Simulation summary

Calculations on a surface Ir atom (bonded to O and 9 Ir, and to Ru of the adsorbate; 1.1 Å below the adsorbate-free surface's top heavy atom; one of 3 alike) beside the adsorbed product of the step RuCp2 → Ru(C5H5)* + C5H5* on 0.25 ML O(fcc)/Ir(111)-(2×2) (θ = 0.98 nm⁻²) with r2SCAN+rVV10 (remark: the product may have lower forms) yield an iridium–oxygen bond length of 2.04 Å, a d_min(Ir–Ir) of 2.64 Å, a maximum Ir–Ir bond length of 2.82 Å and a substrate–adsorbate bond distance d(Ir–Ru) of 2.64 Å.